Computed values

Ta₅W₂ (space group I4/mmm, #139)
functional: PET-OMat-S (machine-learned potential)
lowest optical phonon at the zone centre (negative if imaginary): 54.54 cm⁻¹

Cr₄Mg (space group I4/m, #87)
functional: PBEsol
lowest optical phonon at the zone centre (negative if imaginary): 180.3 cm⁻¹

Ti₃Rh₂Cu₂Al (space group Pmm2, #25)
functional: PET-OMat-S (machine-learned potential)
lowest optical phonon at the zone centre (negative if imaginary): 31.54 cm⁻¹

CsNaTlBi (space group R3m)
functional: MACE-MPA-0 (machine-learned potential)
lowest optical phonon at the zone centre (negative if imaginary): 32.30 cm⁻¹

CoCu7 (space group P2/m)
functional: EAM (force field)
lowest optical phonon at the zone centre (negative if imaginary): 77.11 cm⁻¹

carbon dioxide (CO₂) (space group P4₂/mnm, #136), under 2 GPa
functional: rev-vdW-DF2
remark: doubtful: the result may have an error that comes from the set-up or the analysis
lowest optical phonon at the zone centre (negative if imaginary): 142.0 cm⁻¹

CoSnBiSb (space group Pm, #6)
functional: MACE-MPA-0 (machine-learned potential)
lowest optical phonon at the zone centre (negative if imaginary): 24.02 cm⁻¹

Cu2ZnPbS4 (space group P-42m)
functional: PET-OMAD-S (machine-learned potential)
lowest optical phonon at the zone centre (negative if imaginary): 70.46 cm⁻¹

Sc₅SeO₄ (space group R3̄m, #166)
functional: MACE-MPA-0 (machine-learned potential)
lowest optical phonon at the zone centre (negative if imaginary): 91.70 cm⁻¹

WFeIr₂ (space group P4/mmm, #123)
functional: MACE-MPA-0 (machine-learned potential)
lowest optical phonon at the zone centre (negative if imaginary): 100.5 cm⁻¹

Sr₃Ag₂Zn₂As₄ (space group P3̄m1, #164)
functional: PET-MAD-S 1.6 (machine-learned potential)
lowest optical phonon at the zone centre (negative if imaginary): 38.95 cm⁻¹

BeCu₃Te₄ (space group P4̄3m, #215)
functional: PBEsol
lowest optical phonon at the zone centre (negative if imaginary): 63.27 cm⁻¹